DFT results

Formula & Symmetry & Theory & Average net Bader charge per Ac atom [e] & Average net Bader charge per H atom [e] & Average net Bader charge per F atom [e] \\
\hline
AcH$_{2}$F$_{6}$ & C2/m & r2SCAN meta-GGA & 2.55 & 0.75 & -0.68 \\